Computed values

r2SCAN+rVV10 run on SiH3(NMe2) adsorbed on amorphous Si3N4 with 4.3 NH2 and 4.3 NH per nm², coverage 0.86 per nm², intact (remark: not checked against measurements; one small patch, and a learned potential made the glass; the surface is metastable, as it has a lower form) finished: adsorption energy (negative if bound) = -0.59 eV
ωB97M-V//r2SCAN+rVV10 run on H2O adsorbed on bare Cu2O(111), coverage 0.81 per nm², intact finished: adsorption energy (negative if bound) = -1.21 eV
r2SCAN+rVV10//rev-vdW-DF2 run on SiH₃N(CH₃)₂ adsorbed on the silicon-terminated (112) face of tetragonal MoSi₂ already carrying 16.9 silicon adatoms per square nanometer, 1.24 nm² cell (remark: the same calculation in rev-vdW-DF2 missed its lab check on clean surfaces; the surface itself rearranges; the layer has a lower arrangement that the search missed) finished: adsorption energy (negative if bound) = -1.26 eV, change in adsorption energy from the clean surface (positive if weaker) = 0.12 eV
HSE06-D3//r2SCAN+rVV10 run on W(NtBu)2(NMe2)2 adsorbed on hydroxylated monoclinic HfO2(-111), with 2.3 terminal OH and 2.3 bridging OH per nm², coverage 0.57 per nm², intact (remark: not checked against measurements; at best metastable, as a reacted form is lower in r2SCAN+rVV10) finished: adsorption energy (negative if bound) = -2.19 eV
HSE06-D3//r2SCAN+rVV10 run on CF₂ adsorbed on amorphous SiO₂ (F: 4.1 nm⁻²), coverage 0.69 per nm², intact (remark: not checked against measurements; one small patch, and a learned potential made the glass; the surface is metastable, as it has a lower form; at best metastable, as a reacted form is lower in r2SCAN+rVV10) finished: adsorption energy (negative if bound) = -0.26 eV
rev-vdW-DF2 run on SiMe3(NHSiMe3) adsorbed on Ru(0001), with a full layer of H in fcc hollows, coverage 0.99 per nm², intact (remark: not checked against measurements) finished: adsorption energy (negative if bound) = -0.58 eV
optB88-vdW//rev-vdW-DF2 run on CO adsorbed on an aluminum-terminated RuAl(100) slab precovered with 5.6 iodine atoms per nm², 1.07 nm² cell (remark: the same calculation in rev-vdW-DF2 missed its lab check on clean surfaces; the surface itself rearranges) finished: adsorption energy (negative if bound) = -1.02 eV, change in adsorption energy from the clean surface (positive if weaker) = -0.15 eV
RPBE//rev-vdW-DF2 run on C2H2 adsorbed on Ir(111) precovered with 23.3 B per nm², 1.03 nm² cell (remark: the same calculation in rev-vdW-DF2 missed its lab check on clean surfaces; the surface itself rearranges; the layer rearranges into a higher form than its reference, and a lower one may exist; the search may have missed a lower arrangement of the layer) finished: adsorption energy (negative if bound) = -3.29 eV, change in adsorption energy from the clean surface (positive if weaker) = -0.98 eV
rev-vdW-DF2 run on SiH3(NEt2) adsorbed on bare CoSi2(111), ending in a Si-Co-Si trilayer, coverage 0.91 per nm², intact (remark: not checked against measurements; at best metastable, as a reacted form is lower in r2SCAN+rVV10) finished: adsorption energy (negative if bound) = -0.93 eV
r2SCAN+rVV10//rev-vdW-DF2 run on CH₃NH₂ on Ni(111) (remark: the same calculation in rev-vdW-DF2 missed its lab check) finished: adsorption energy (negative if bound) = -1.24 eV, formation energy (against CH4(g), NH3(g) and H2(g)) = -0.10 eV
rev-vdW-DF2 run on NO on Mo(110) (remark: this method missed its lab check) finished: adsorption energy (negative if bound) = -3.82 eV, formation energy (against NH3(g), H2O(g) and H2(g)) = 0.39 eV
vdW-DF2 run on Hf(OMe)4 adsorbed on TiN(111), with a full layer of O in the places of the next N, and H on one O in three, coverage 1.08 per nm², intact (remark: not checked against measurements; an idealized termination; counts from the monomer, though the vapour can be largely dimers) finished: adsorption energy (negative if bound) = -1.72 eV
rev-vdW-DF2 run on CH₂CHCCH adsorbed on θ-CuAl₂(001) with Al termination (remark: this method missed its lab check) finished: adsorption energy (negative if bound) = -2.65 eV, formation energy (against CH4(g) and H2(g)) = 4.25 eV
optB88-vdW//rev-vdW-DF2 run on NO adsorbed on Si-terminated IrSi(011) (axes b < a < c) (remark: the same calculation in rev-vdW-DF2 missed its lab check) finished: adsorption energy (negative if bound) = -1.61 eV, formation energy (against NH3(g), H2O(g) and H2(g)) = 2.49 eV
optB88-vdW//rev-vdW-DF2 run on H₂O on the (111) surface of rhodium precovered with 7.0 chlorine atoms per nm², 1.01 nm² cell (remark: the same calculation in rev-vdW-DF2 missed its lab check on clean surfaces) finished: adsorption energy (negative if bound) = -0.68 eV, change in adsorption energy from the clean surface (positive if weaker) = -0.17 eV
HSE06-D3//r2SCAN+rVV10 run on AlCl₃ on the 2×1 Ge(100) surface, each dimer half OH- and half H-terminated, with the OH ends all on one side of the row, coverage 0.78 per nm², intact (remark: not checked against measurements; counts from the monomer, though the vapour can be largely dimers) finished: adsorption energy (negative if bound) = -2.43 eV
RPBE//rev-vdW-DF2 run on SiCl₃CH₃* on Si-terminated NiSi₂(111) (remark: the same calculation in rev-vdW-DF2 missed its lab check) finished: adsorption energy (negative if bound) = 0.22 eV, formation energy (against CH4(g), SiH4(g), HCl(g) and H2(g)) = -1.74 eV
ωB97M-V//r2SCAN+rVV10 run on XeF2 adsorbed on Si(100)-(2×1), with one H on each dimer atom, coverage 0.85 per nm², intact (remark: not checked against measurements; at best metastable, as a reacted form is lower in r2SCAN+rVV10) finished: adsorption energy (negative if bound) = -0.26 eV
RPBE-D3//r2SCAN+rVV10 run on C₂H₆ on hydroxylated wurtzite ZnO (101̄0) with 3.0 on-top OH, 3.0 bridging OH and 3.0 co-adsorbed H₂O molecules per nm², coverage 0.75 per nm², intact (remark: not checked against measurements) finished: adsorption energy (negative if bound) = -0.29 eV
ωB97M-V//r2SCAN+rVV10 run on atomic F adsorbed on a free monolayer of MoS2, with one top S in 16 missing, coverage 0.72 per nm² (remark: not checked against measurements) finished: adsorption energy (negative if bound) = -4.75 eV, adsorption energy (against half a free F2 molecule) = -3.93 eV
vdW-DF2 run on thiophene adsorbed on bare NiAl(110), coverage 1.08 per nm², intact (remark: the same calculation in r2SCAN+rVV10 missed its lab check) finished: adsorption energy (negative if bound) = 0.44 eV
rev-vdW-DF2//r2SCAN+rVV10 run on AlEt2Cl adsorbed on hydroxylated α-Al2O3(0001), with 15.3 bridging OH per nm², coverage 0.73 per nm², intact (remark: not checked against measurements; counts from the monomer, though the vapour can be largely dimers) finished: adsorption energy (negative if bound) = -1.81 eV
r2SCAN+rVV10 in VASP run on dimethylaluminum chloride on clean In₀.₅Ga₀.₅As(110), coverage 0.69 per nm², intact (remark: this method missed its lab check; the alloy is an ordered stand-in; counts from the monomer, though the vapour can be largely dimers) finished: adsorption energy (negative if bound) = -1.69 eV
rev-vdW-DF2 run on SiH2(NMe2)2 adsorbed on bare W(110), coverage 0.88 per nm², intact (remark: the same calculation in r2SCAN+rVV10 missed its lab check) finished: adsorption energy (negative if bound) = -3.48 eV
ωB97M-V//r2SCAN+rVV10 run on Sn(NMe2)4 adsorbed on hydroxylated hexagonal La2O3(0001), with 10.0 OH per nm², coverage 0.83 per nm², intact (remark: not checked against measurements; one of several forms of this termination; the surface is metastable, as it has a lower form; a bond of the surface opens) finished: adsorption energy (negative if bound) = -1.57 eV
ωB97M-V//r2SCAN+rVV10 run on octafluorocyclobutane adsorbed on hydroxylated anatase TiO2(001), with 4.7 terminal OH per nm², coverage 0.78 per nm², intact (remark: not checked against measurements; the real surface's reconstruction is left out) finished: adsorption energy (negative if bound) = -0.48 eV
RPBE//rev-vdW-DF2 run on cyclic CH₂CH₂CH₂CHCH adsorbed on Si-terminated Mo₃Si(110) (remark: the same calculation in rev-vdW-DF2 missed its lab check) finished: adsorption energy (negative if bound) = 0.22 eV, formation energy (against CH4(g) and H2(g)) = 5.59 eV
rev-vdW-DF2 run on C₆H₆* on Al-terminated Al₃Ti(110) (remark: this method missed its lab check) finished: adsorption energy (negative if bound) = -0.51 eV, formation energy (against CH4(g) and H2(g)) = 5.85 eV
rev-vdW-DF2 run on Cl atom adsorbed on the clean Al(111) surface, coverage 0.91 per nm² (remark: the same calculation in r2SCAN+rVV10 missed its lab check) finished: adsorption energy (negative if bound) = -3.66 eV, adsorption energy (against half a free Cl2 molecule) = -2.24 eV
rev-vdW-DF2 run on SiF₂(ads) on the mixed Si–Ti termination of C54-TiSi₂(131) (unit cell edges a < b < c) (remark: this method missed its lab check) finished: adsorption energy (negative if bound) = -2.49 eV, formation energy (against HF(g), SiH4(g) and H2(g)) = -3.59 eV
vdW-DF2 run on OH adsorbate on the clean (100) surface of copper, coverage 0.99 per nm², intact (remark: the same calculation in r2SCAN+rVV10 missed its lab check) finished: adsorption energy (negative if bound) = -2.92 eV
RPBE-D3//r2SCAN+rVV10 run on Ru(EtCp)2 adsorbed on diamond(100)-(2×1), with one H on each dimer atom, coverage 0.99 per nm², intact (remark: not checked against measurements) finished: adsorption energy (negative if bound) = -0.72 eV